DFT results

Sn3Ge2 (Imm2) was studied in DFT-r2SCAN, where its longest distance from Sn to its first shell of neighbours equals 2.827 Å. Within DFT-PBEsol, GaB4AsSb4 (R3m) is found to have a calculated smallest direct gap of 1.091 eV. Dy3Sc8Ni4 (Fm-3m) was studied in DFT-PBE, where its lattice constant a equals 13.58 Å. Rb2Cd2SbBi (P4mm) was studied in DFT-r2SCAN, where its shear modulus (Hill average) equals 11.09 GPa, its Young's modulus (Hill average) equals 28.32 GPa, its elastic constant C11 equals 44.55 GPa, its elastic constant C12 equals 11.41 GPa, its elastic constant C13 equals 12.88 GPa and its elastic constant C33 equals 29.94 GPa. Within DFT-PBEsol, V2Co4PtGeSi4 (I4mm) (at 2.5 gigapascals) is found to have a calculated band gap of 0.0 eV. Within SG4, Pb2SeS3 (Pmc21) is found to have a calculated band gap of 0.0 eV. Ba2CaNbS6 (C2/m) was studied in TM, where its density of states within about 0.2 eV of the Fermi level equals 0.821 states/eV per atom. Rb2HgSe2 (C2/m) was studied in evGW0@r²SCAN, where its calculated band gap equals 3.5 eV. Sc2Se3 (R-3) was studied in DFT-PBEsol, where its formation energy equals -1.7 eV per atom. Within DFT-r2SCAN, V2PdCuS4 (P312) is found to have a volume of 16 Å³ per atom. Within DFT-r2SCAN, Hf4Ru5Zn (P4/mmm) is found to have a volume of 16 Å³ per atom. Cu8FeCo (Cmmm) was studied in DFT-r2SCAN, where its volume equals 11 Å³ per atom. Rb2NaP (P63/mmc) was studied in SevenNet-0 (machine-learned potential), where its volume equals 35 Å³ per atom. Within DFT-PBEsol, Ce2PtRh5B2 (I4/mmm) is found to have a spin polarisation near the Fermi level of 83.50 % and a largest spin moment on one atom of 0.464 μB. K6H2ClF3 (Cm) was studied in DFT-HSE06, where its formation energy equals -1.8 eV per atom. Within MS1, Ni5Al6 (Immm) (remark: doubtful: it includes the strain energy of another functional's geometry) is found to have a formation energy of -0.7 eV per atom. PbCd2Se2Te (P3m1) was studied in PET-OMAD-S (machine-learned potential), where its lowest optical phonon at the zone centre (negative if imaginary) equals 31.11 cm⁻¹. ZnO (Pm-3m) was studied in revTPSS, where its formation energy equals -0.8 eV per atom. In the lab, ZnO (zincite, P63mc) shows a formation enthalpy of -348 kJ/mol (298 K). Ag2CuPS4 (Fmm2) was studied in DFT-HSE06, where its calculated band gap equals 2.1 eV. Nb2NiBi (P21/m) (biaxially strained by +0.5% in the (010) plane) was studied in HSEsol+SOC, where its calculated band gap equals 0.0 eV. Within HISS, NbRu4Al3 (Cmmm) is found to have a calculated band gap of 0.0 eV. Within OFR2, In4O3 (I4/mmm) is found to have a formation energy of -0.8 eV per atom. Ga2Al4N3As3 (P3m1) (under uniaxial strain of +0.8% in the [1-100] direction) was studied in DFT (LDA), where its density of states within about 0.4 eV of the Fermi level equals 0.103 states/eV per atom. Within HSE06+D3, Li4H16PN3C4O12 (P1) is found to have a volume of 9 Å³ per atom.